Compound  Case  Theory  Remark  Result
Si(110) surface covered with adsorbed hydrogen  reaction Ge2H6(g) + H* → GeH3* + GeH4(g) (exchange with a surface group; the molecule's Ge atom gives one of its own H atoms to the leaving group, and takes the surface's) at a surface Si atom, A = 1.25 nm² per surface cell  r2SCAN+rVV10  -  ZPE shift of the forward reaction barrier, from the adsorbed state -0.08 eV; ΔE_ZPE of the TS with respect to the separated reactants -0.07 eV; zero-point vibrational contribution to ΔE_ads in the pre-reaction state 0.02 eV; ΔZPE of reaction (separated reactants → separated products) -0.02 eV
SiO2(101) (α-cristobalite) with a surface hydroxyl density of 4.9 nm⁻² in the form of single silanols  etch step (*O)Si(OH)3 + H2O(g) + H2O(g) → *OH + H2O(g) + Si(OH)4(g) (H2O breaking the last Si-O back bond, with a second H2O as the proton's relay; once the site has reacted with 2 H2O), surface area of 1.63 nm² per cell  r2SCAN+rVV10  the saddle covers only a later part of the step  difference in zero-point energy between the transition state and the adsorbed state (TS minus adsorbed) -0.05 eV; ZPVE correction to the saddle-point energy relative to isolated reactants 0.19 eV